Q: What does binary-encounter-Bethe (BEB) theory on Hartree-Fock orbitals with an ωB97M-V threshold give for gaseous C6F14 (name: perfluorohexane) (remark: not checked against measurements; its ionization threshold is unsure)?
A: The total cross section for ionization by electron impact at 200 eV is 18.8 Å², the total cross section for ionization by electron impact at 500 eV is 12.9 Å² and the total cross section for ionization by electron impact at 1000 eV is 8.37 Å².

Q: What does r2SCAN-D4//ωB97X-D3(BJ) give for the gas-phase dissociative electron attachment e⁻ + SnMeF2 → SnMeF⁻ + F (remark: not checked against measurements)?
A: The thermodynamic threshold energy at 0 K is 2.76 eV.

Q: What does r2SCAN+rVV10 give for β-Si3N4(0001) carrying OH at 6.0 per nm² and NH at 6.0 per nm², with 2.0 OH per nm² converted to F (lateral cell area of 1.50 nm²) (remark: from a provisional projection; the starting surface has a lower form)?
A: The mean ICOHP of the intact Si–N back bonds before modification, for surface Si bonded to 1 F of the added atoms is -8.18 eV and the ⟨ICOHP⟩ of intact Si–N backbonds, after modification, surface Si with 1 added F is -8.36 eV.

Task: estimate the PBE0-D3(BJ) result for the gas-phase reaction GeEt → Ge + Et.
Answer: R(Ge-C_LG) in the reactant, LG = leaving group 1.990 Å, total Mayer-Wiberg bond order to the leaving ligand 0.99, relaxed force constant of the breaking bond 207 N/m, Q_Bader(L), L = leaving ligand, reactant geometry -0.42 e and electronic dissociation energy to frozen fragments 276 kJ/mol

Q: What does ωB97M-V//ωB97X-D3(BJ) give for the gas-phase dissociation Ir(EtCp)(cod)⁺ → Ir(cod) + EtCp⁺ (cod: 1,5-cyclooctadiene) (remark: not checked against measurements; a ground state's spin is unsure)?
A: The 0 K dissociation energy is 6.48 eV.

Task: estimate the RPBE ΔSCF on r2SCAN+rVV10 geometries result for a surface Al atom (bonded to 6 Ni and 2 Al, and to F of the adsorbate; 0.2 Å above the adsorbate-free surface's top heavy atom; one of 2 alike) beside intact adsorbed TiF4 on clean NiAl(110) (coverage = 1.08/nm2) (remark: its lab check passed, but had no case like this; its calibration, in a metal, may not carry over).
Answer: Al 2p3/2 core-level binding energy relative to E_F (calibrated against one experimental peak) 73.02 eV

Q: What does r²SCAN give for an O atom (bonded to 3 In and 1 Zn at 1.93 to 2.21 Å) in amorphous In-Ga-Zn oxide (In:Ga:Zn = 3:1:2) (defect-free, quenched sample 3) (remark: such values missed their lab check; a learned potential made the glass)?
A: The ¹⁷O quadrupolar coupling constant C_Q is 2.52 MHz and the asymmetry η_Q of the quadrupole coupling tensor is 0.30.

Task: estimate the rev-vdW-DF2 with spin-orbit coupling result for monolayer H-WTe2 on a polar monolayer of α-In2Se3 (2×2 on √3×√3 cells, rotated by 30°, the polar layer strained to fit, the polar layer's dipole away from H-WTe2, which lies on its sixfold side) (remark: not checked against measurements; rough, as the gap is nearly or fully closed).
Answer: valence band edge of H-WTe2 relative to the vacuum below the polar layer -4.120 eV and conduction band edge of H-WTe2 relative to the vacuum below the polar layer -3.295 eV

Task: estimate the scalar-relativistic LDA result for a single gas-phase pair of neutral Mg and Hg atoms (lowest state found, referenced to the free atoms) (remark: not checked against measurements).
Answer: pair potential V(r) at r = 0.25 Å 9068.7 eV, pair potential V(r) at r = 0.3 Å 5817.3 eV, pair potential V(r) at r = 0.35 Å 3922.4 eV, pair potential V(r) at r = 0.4 Å 2744.0 eV, pair potential V(r) at r = 0.45 Å 1964.1 eV and pair potential V(r) at r = 0.5 Å 1429.4 eV

Task: estimate the ωB97M(2)//PBE0-D3(BJ) result for the gas-phase reaction SiMe3(Me-amd) → SiMe2(Me-amd) + Me (Me-amd: N,N'-dimethylacetamidinato).
Answer: BDE at 298 K 356.5 kJ/mol

Q: What does ωB97M-V//PBE0-D3(BJ) give for the gas-phase reaction SiPh(OMe)3 + H2O → SiPh(OH)(OMe)2 + MeOH (remark: not checked against measurements)?
A: The enthalpy change of the reaction at 298 K is 3.8 kJ/mol, the reaction free energy at 298 K and 1 bar is -1 kJ/mol, the reaction free energy at 500 K and 1 bar is -5 kJ/mol and the reaction free energy at 700 K and 1 bar is -11 kJ/mol.

Task: estimate the r2SCAN+rVV10 result for the reaction CH3* → CH2* + H* (decomposition of an adsorbed fragment; the group's H moves to a surface C atom that is bonded to its site) at two bonded surface atoms (Si-CH3 and bare C) on otherwise H-covered 4H-SiC(11-20) (1.07 nm² cell).
Answer: R(H-C) in the transition-state geometry, new bond 1.43 Å, TS bond length of the C–H bond that is cleaved 1.47 Å and lower bound on the imaginary frequency of the transition state 2092 1/cm